Simulation summary

| Formula | Space group | Theory | Result | experimental value |
|---|---|---|---|---|
| Cu2Ta4O11 | Cc, #9 | r2SCAN+U | ρ 8.15 g/cm3; formation energy ΔE_cp relative to the most competing phases 46 meV per atom | - |
| Ag2SeO3 | P21/c | r2SCAN+rVV10 | ρ 6.75 g/cm3; formation energy ΔE_cp relative to the most competing phases -76 meV per atom; cohesive energy of the solid 3.52 eV/atom | density = 5.93 g/cm³ (298 K) |
| PbCoSiO4 | P6_3, #173 | r2SCAN+U | ρ 5.83 g/cm3; formation energy ΔE_cp relative to the most competing phases 9 meV per atom | - |
| NiPd(BO3)2 | R-3, #148 | r2SCAN+U | ρ 5.22 g/cm3; formation energy ΔE_cp relative to the most competing phases -20 meV per atom | - |
| Bi4WO8Te | P-42m, #111 | r2SCAN meta-GGA | ρ 8.72 g/cm3; formation energy ΔE_cp relative to the most competing phases 106 meV per atom; cohesive energy of the solid 4.43 eV/atom | - |
| VCu5AgBe3 | P4mm, #99 | r2SCAN meta-GGA | ρ 7.47 g/cm3; formation energy ΔE_cp relative to the most competing phases 71 meV per atom; cohesive energy of the solid 3.87 eV/atom; electronic DOS g(E_F) 0.28 per eV per atom | - |
| Hf3Ta4Mo4Re | R3m | r2SCAN meta-GGA | ρ 13.88 g/cm3; cohesive energy of the solid 6.90 eV/atom; electronic DOS g(E_F) 0.396 per eV per atom | - |
| Pa2BeB10 | Cmmm, #65 | r2SCAN meta-GGA | ρ 7.88 g/cm3; formation energy ΔE_cp relative to the most competing phases -3 meV per atom; cohesive energy of the solid 6.52 eV/atom; electronic DOS g(E_F) 0.42 per eV per atom | - |
| ScIr3B | P6_3/mmc, #194 | r2SCAN meta-GGA | ρ 14.60 g/cm3; formation energy ΔE_cp relative to the most competing phases 284 meV per atom; cohesive energy of the solid 6.83 eV/atom; electronic DOS g(E_F) 0.80 per eV per atom | - |
| ScWC2 | P63/mmc | r2SCAN meta-GGA | ρ 9.48 g/cm3; formation energy ΔE_cp relative to the most competing phases 19 meV per atom; cohesive energy of the solid 7.26 eV/atom; electronic DOS g(E_F) 0.74 per eV per atom | - |
| MoO2F | P3_121, #152 | r2SCAN+rVV10 | ρ 4.30 g/cm3; formation energy ΔE_cp relative to the most competing phases -42 meV per atom; cohesive energy of the solid 5.53 eV/atom; electronic DOS g(E_F) 0.30 per eV per atom | - |
| PbCO3 (lead(II) carbonate) | P3_221, #154 | rev-vdW-DF2 | ρ 6.21 g/cm3; formation energy ΔE_cp relative to the most competing phases 33 meV per atom | PbCO3 (cerussite, Pnma): density = 6.6 g/cm³ (specific gravity) |